With HSE12s, we obtain for a (100) slab of MnPd8V2 (about 13 Å thick, orientation given in the ordered crystal's axes, with gold in place of the outermost palladium) a magnetization M of 0.9 Bohr magnetons per atom.
Calculations on Hf_La (7-fold site) in X1-La2O5Si (on 1 of 8 sublattice sites) with r2SCAN0 yield a computed maximum bandgap in the neighbourhood of the Fermi energy of 5.088 eV, a computed HOMO-LUMO energy gap ΔEHL of 2.084 eV and a net magnetic moment of the simulation cell (spin only) of 1 μ_B. Measurements on La2O5Si (P21/c) find an optical gap of 4.94 eV (undoped, indirect Tauc plot, diffuse reflectance).
With LDA, we obtain for the (100) surface of Cs2MgCl4 (space group I4/mmm) (10.1 Å film) a γ_surf of 0.3 J m⁻².
With r2SCAN, we obtain for Pb3Se5Sn3Te (space group No. 8) (remark: doubtful: it includes the strain energy of another functional's geometry) an E_mix (ref. PbSnTe2 and PbSnSe2, both P-3m1) of 4.680 meV/atom.